Computed values

When Cr3Nb(PO4)6 (space group R3) is calculated with r²SCAN+U, the Js is 0.13 T.